Calculated properties

## LaSF(001) covered by PrSF(001)
r2SCAN+rVV10 results
work per unit area to separate the interface into two free surfaces: 1.57 J m-2
shortest nearest-neighbour distance across the interface: 2.91 angstrom
interfacial dipole: 0.123 eV

## I4/mmm Ba2HfS4(001) on Fm-3m LiI(100)
r2SCAN+rVV10 results
work per unit area to separate the interface into two free surfaces: 0.393 J m-2
shortest nearest-neighbour distance across the interface: 2.35 angstrom
interfacial dipole: -1.29 eV